Computed values

DFT (r2SCAN) run on ZrTiGa2 in P4/mmm, #123 finished: mean Zr Bader volume = 15.9 Å³, mean Ti Bader volume = 12.6 Å³, mean Ga Bader volume = 20.2 Å³
DFT (r2SCAN) run on Mg3Ag2Au2 in C2/m, #12 finished: principal EFG component V_zz at the Ag site = -2.06 ×10²¹ V/m², EFG asymmetry (Ag) = 0.12